Computed values

Task: estimate the LAK on r²SCAN geometries result for a Ga atom (bonded to 5 O; 3.69 Å from the defect) at an O vacancy holding one H (charge +1; as H on metal; the missing O was bonded to 3 Ga; nearest metals Ga at 1.7 Å, Ga at 2.0 Å, Ga at 2.3 Å, Ga at 3.3 Å and In at 3.5 Å) in amorphous In-Ga-O with In:Ga = 1:1 (remark: such values missed their lab check; a learned potential made the glass).
Answer: C_Q(⁷¹Ga) -24.5 MHz

Q: What does binary-encounter-Bethe (BEB) theory on G0W0 levels//ωB97X-D3(BJ) give for gaseous Al(OiPr)3 (name: triisopropoxoaluminium) (remark: not checked against measurements)?
A: The total EI cross section (100 eV) is 33.5 Å², the total EI cross section (200 eV) is 26.8 Å², the total EI cross section (500 eV) is 15.9 Å² and the total EI cross section (1000 eV) is 9.63 Å².

Task: estimate the GGA-PBEsol result for a 6-atom Zn cluster on bare Ge(100), with buckled dimers (p(2×2)) (unreacted with the surface) (remark: the same calculation in r2SCAN+rVV10 missed its lab check; may include a change of the surface itself; an atom lies within the surface).
Answer: heaped or upright minus flat-lying energy difference 0.72 eV

Task: estimate the ωB97M-V//r²SCAN+rVV10 with a CCSD(T) cluster correction result for the ligand transfer F* + Si(CH3)3(OCH3) → OCH3* + SiF(CH3)3, which hands OCH3 to a top Si atom (originally bonded to 3 O and 1 F) on alpha-cristobalite SiO2 (101) surface bearing 4.9 F per square nanometre (lateral cell area of 1.63 nm²) (remark: r2SCAN+rVV10 missed its lab check on barriers; a higher saddle may lie on the way).
Answer: ΔE‡ relative to the adsorbed state 1.23 eV, saddle-point energy relative to the separated reactants 0.76 eV, reverse reaction barrier with the products still adsorbed 1.37 eV and overall activation barrier including product desorption (maximum energy increase from any state to a subsequent one) 1.23 eV

Q: What does B3LYP-D4/C-PCM give for TS2 for aqueous cleavage of the Si-Si bond of SiF3-SiH2SiH3 (silicon cluster model) by OH⁻ (3 further explicit waters, etchant at 1 mol/L, associative path; at this point: 2 H transfers)?
A: The interatomic distance r(Si-Si) for the bond to the departing group is 2.341 Å and the magnitude of the imaginary frequency ν‡ is 302 1/cm.

Task: estimate the DD-r²SCAN result for Si on Al's site next to Zn on Al's site in alpha-Al2O3 (R-3c) (in its lowest form at each charge) (remark: not checked against measurements).
Answer: lowest eigenvalue of the elastic dipole tensor in charge state 0 (positive for lattice expansion) 2.7 eV, intermediate principal elastic dipole component, charge 0 (sign convention: positive = expansive) 3.3 eV and largest principal value of the elastic dipole tensor in charge state 0 (positive for lattice expansion) 3.3 eV

Q: What does DD-PBE0 give for interstitial hydrogen in amorphous indium germanium oxide (In:Ge = 5:1) (N = 155 atoms, sample 1, E_F − E_CBM = 0, with respect to ½H2) (remark: a learned potential made the glass; not checked against measurements)?
A: The formation energy E^f[X^q] of the lowest-energy site, q = +1 is -0.75 eV, the formation energy at the most stable site in charge state -1 (hydride only at charge -1) is 0.92 eV and the minimum formation energy across sites in the -1 charge state (O–H configuration with two electrons trapped nearby) is 0.08 eV.

Q: What does r²SCAN give for an O atom (bonded to 2 Ga and 1 Zn; 3.00 Å from the defect) at an O vacancy holding one H (charge -1; as H on metal; the missing O was bonded to 3 Ga; nearest metals Ga at 1.8 Å, Ga at 1.8 Å, Ga at 1.9 Å, Zn at 3.6 Å and Ga at 3.6 Å) in amorphous Ga-Zn oxide (Ga:Zn = 5:1) (remark: not checked against measurements; a learned potential made the glass; metals trap two of the electrons; without the cell's charged background, about 0.2 eV higher per unit of positive charge; with the core hole its sign may differ)?
A: The initial-state ΔBE(O 1s) vs. the O mean in the defect-free film is -0.13 eV and the O 1s BE shift (initial state only, same atom, defective minus pristine) is -0.07 eV.

Task: estimate the RPBE//rev-vdW-DF2 result for the elementary step CH3CHCH3* → CH3CCH3* + H* on the Al/Cu-terminated η2-CuAl(001) surface, with cell axes ordered b < c < a (remark: not checked against measurements).
Answer: reaction energy relative to isolated adsorbed species, without coadsorbate interactions 0.75 eV

Q: What does r²SCAN give for cerium-doped Zn2SnO4 (P4122) (Ce on 6.25% of Sn sites, 7.7 × 10²⁰ Ce atoms per cm³) (periodic dopants in the neutral charge state, lattice vectors of the r2SCAN-relaxed undoped host, spin-orbit effects omitted) (remark: not checked against measurements)?
A: The mean energy of the second-lowest Ce f level in the conduction band (above the valence band edge) is 2.74 eV, the bottom of the second-lowest Ce f level in the conduction band (above the valence band edge) is 2.53 eV, the top of the second-lowest Ce f level in the conduction band (above the valence band edge) is 3.03 eV, the filling of the second-lowest Ce f level in the conduction band is 0.0 % and the share on Ce of the second-lowest Ce f level in the conduction band is 92 %.

Q: What does LAK on r²SCAN geometries give for Sn-doped GaN (P63mc, 1.39% of N sites substituted, 6.1×10²⁰ cm⁻³) (periodic dopants in the neutral charge state, lattice vectors of the r2SCAN-relaxed undoped host, spin-orbit effects omitted) (remark: not checked against measurements)?
A: The theoretical first moment of the lowest minority-spin in-gap impurity band above the VBM is 1.38 eV, the theoretical E_IB,bottom − E_V for the lowest minority-spin impurity band in the gap is 1.34 eV, the theoretical top of the lowest impurity band in the minority-spin channel in the band gap, measured from the valence band maximum is 1.40 eV, the occupation of the lowest in-gap minority-spin impurity band is 100 %, the fraction on Sn of the lowest minority-spin impurity band in the gap is 35 % and the projection of the lowest minority-spin in-gap impurity band onto the atoms adjacent to Sn is 23 %.

Q: What does ωB97M-V/C-PCM//B3LYP-D4 give for NH3-assisted hydrolysis of the Si–C bond in Si(OH)F2-CH3 (a low-k organosilicate cluster model) in aqueous solution (3 additional explicit H₂O, etchant at 1 mol L⁻¹, associative reaction path) (remark: this method missed its lab check; the change with temperature is unreliable)?
A: The log10(k_Eyring/s⁻¹) per bond at 80 °C with 1 mol/L etchant is -11.6.

Q: What does HSE06 on r²SCAN+rVV10 geometries give for Hf0.5Zr0.5O2 + 3.12 at.% Ba (cation basis), orthorhombic Pbca, antipolar, with 1.56% of O sites empty to balance the dopant charge (epitaxially strained to the (111) plane of the polar phase at -3% biaxial strain, in its own lowest-energy orientation, single Zr16Hf15BaO63 SQS) (remark: not checked against measurements)?
A: The energy relative to the polar orthorhombic Pca2_1 film is -32.8 meV per formula unit.

Task: estimate the HSE result for Cu on Mg's site in MgO (Fm-3m) (net spin 1 μB at charge 0 and 0 μB at charge -1) (remark: such barriers missed their lab check, and real ones can be far lower).
Answer: ΔE_b for electron capture, q = 0 (classical, from potential energy curves along the configuration coordinate) 0.31 eV, E_b (Marcus), electron capture, q = 0 0.31 eV and Marcus-theory energy barrier to hole capture, initial charge -1 1.02 eV

Q: What does binary-encounter-Bethe (BEB) theory on G0W0 levels//ωB97X-D3(BJ) give for gaseous P(iPr)3 (name: triisopropylphosphine) (remark: not checked against measurements)?
A: The electron energy E_max at peak ionization cross section is 70 eV.

Task: estimate the r²SCAN result for an O atom (bonded to 1 Ga and 2 Zn; 3.00 Å from the defect) at an O vacancy holding one H (charge +1; as H on metal; the missing O was bonded to 2 Ga and 1 Zn; nearest metals Ga at 1.5 Å, Ga at 2.1 Å, Zn at 2.3 Å, Ga at 3.3 Å and Ga at 3.4 Å) in amorphous Ga-Zn-O with Ga:Zn = 1:1 (remark: such values missed their lab check; a learned potential made the glass; the sign means little, as η is near 1).
Answer: oxygen-17 quadrupolar coupling C_Q 4.29 MHz and asymmetry parameter η of the electric field gradient tensor 0.93

Task: estimate the r²SCAN result for an O atom (bonded to 1 In and 3 Zn at 1.96 to 2.11 Å) in amorphous In-Zn-O with In:Zn = 1:1 (defect-free, melt-quenched sample 6) (remark: such values missed their lab check; a learned potential made the glass).
Answer: oxygen-17 quadrupolar coupling C_Q 1.87 MHz and asymmetry parameter η of the electric field gradient tensor 0.22

Task: estimate the RPBE//rev-vdW-DF2 result for SiCl4 adsorbed on Si-terminated NiSi2(111) precovered with 8.7 Cl per nm² (1.15 nm² cell) (remark: the same calculation in rev-vdW-DF2 missed its lab check on clean surfaces; the surface itself rearranges).
Answer: energy of adsorption (negative = exothermic) 0.20 eV and change in adsorption energy relative to the clean surface (positive = weaker binding) -0.03 eV

Task: estimate the r²SCAN+rVV10 result for the band of the bend of SiH bonded to C and two Si (mixed with the C-Si stretch of SiH2 bonded to C and Si; skeletal bend at C bonded to four Si; the highest in wavenumber of 3 such; one mode per cell) at the reacting site after the step Si2H6(g) → Si2H5* + H* (at the two atoms of one dimer (bare Si and bare C)) on clean, 2×1-reconstructed (001) face of silicon (lateral cell size 2.4 nm²) (remark: the product may have lower forms).
Answer: harmonic frequency ω 826 1/cm

Q: What does rev-vdW-DF2//r²SCAN+rVV10 give for adsorbed GeH4 on fluorinated bixbyite-phase In2O3(111) with a bridging F density of 3.4 nm⁻² (coverage 0.56 per nm², reacted: split into GeH3 (on O) and H (on O), 1 Ge-H bond opened) (remark: not checked against measurements; electrons probably enter the slab's conduction band, so it's sensitive to the cell and method; other products may be lower)?
A: The ΔE_ads, reactive, from the gas phase (exothermic < 0) is -1.10 eV.

Task: estimate the PBEsol on HSE06 geometries result for the V_O–Mg_Zr center in m-zirconia (charge -1, spin 1/2, on the O site with 3 Zr at a mean 2.09 Å, about C1 symmetry, nucleus: Zr with 7 O at 2.06 to 2.27 Å, 3.4 Å from the atom with the most spin) (remark: hardly checked against measurements for such a metal; much of the isotropic part may be the PAW potential's error; the isotropic part is numerically unsure by about 3 MHz; the orbital term is left out, and may be large; the isotropic part lacks core polarization).
Answer: isotropic component of the ⁹¹Zr hyperfine tensor -9.19 MHz

Task: estimate the r²SCAN on r²SCAN+rVV10 geometries result for the reaction Ge-Se + HF → Ge-F + H-Se of one molecule with one Ge-Se bond in GeSe in non-crystalline form (one bond selected for low E_TS, r = 2.55 Å, CN(attacked Ge) = 2 Se, CN(leaving Se) = 2 Ge, θ(Ge–Se–Ge) = 107°) (remark: the same calculation in r2SCAN+rVV10 missed its lab check on reaction energies; a learned potential made the glass; the attacked bond doesn't fully break).
Answer: product-state energy with the free molecule plus empty glass as the zero of energy (negative = more stable) -0.04 eV

Q: What does r²SCAN with a full core hole give for an O atom (neighbours Zn at 2.01 Å (which has 4 O), Zn at 2.02 Å (4 O), In at 2.09 Å (6 O), In at 2.57 Å (6 O)) in amorphous InGaZnO4 of low density (4.75 g/cm³) (defect-free, quenched sample 7, 1 eV broadening, energy scale calibrated to ZnO's measured peak) (remark: not checked against measurements; a learned potential made the glass)?
A: The oxygen K-edge photoabsorption cross section at peak 1 of 2 is 1.22 Mb and the oxygen K-edge photoabsorption cross section at peak 2 of 2 is 0.43 Mb.

Task: estimate the binary-encounter-Bethe (BEB) theory on Hartree-Fock orbitals with an ωB97M-V threshold result for gaseous BH3(NHMe2) (name: (dimethylamine)trihydridoboron) (remark: this method missed its lab check).
Answer: peak total electron-impact ionisation cross-section 11.2 Å²